Computed values

- BeTl2SiTe4 (space group No. 121): DFT (PBEsol) E_form -0.2 eV/atom